Calculated properties

When La2CuMnO6 (space group C2/m) is calculated with r²SCAN+U, the dNN(Mn–O) is 1.89 Å, the dNN(Cu–O) is 1.96 Å and the dNN(La–O) is 2.37 Å. We ran r²SCAN+U+rVV10 on TlCoCl4 (space group P-1) and found that its dNN(Co–Cl) is 2.18 Å and its dNN(Tl–Cl) is 3.16 Å. We ran r2SCAN meta-GGA on Cr2TiTe4 (space group Cm) and found that its dNN(Ti–Te) is 2.72 Å and its dNN(Cr–Te) is 2.76 Å. When Rb2TiVS4 (space group Fddd) is calculated with r²SCAN+rVV10, the dNN(Ti–S) is 2.30 Å, the dNN(V–S) is 2.30 Å and the dNN(Rb–S) is 3.48 Å. When C7H6ClN5Zn (space group Cc) is calculated with r²SCAN+rVV10, the dNN(C–H) is 1.08 Å, the dNN(N–N) is 1.29 Å, the dNN(C–N) is 1.33 Å, the dNN(C–C) is 1.38 Å, the dNN(Zn–N) is 1.99 Å and the dNN(Zn–Cl) is 2.20 Å. We ran r2SCAN meta-GGA on BaY2TiN4 (space group Cmcm) and found that its dNN(Ti–N) is 1.87 Å, its dNN(Y–N) is 2.34 Å and its dNN(Ba–N) is 2.93 Å. We ran r²SCAN+rVV10 on C14H12CdN8S2 (space group P-1) and found that its dNN(C–H) is 1.08 Å, its dNN(C–N) is 1.17 Å, its dNN(C–S) is 1.63 Å and its dNN(Cd–N) is 2.27 Å. When Ru2AlGe (space group Pmma) is calculated with r2SCAN meta-GGA, the dNN(Ru–Ge) is 2.51 Å and the dNN(Ru–Al) is 2.59 Å.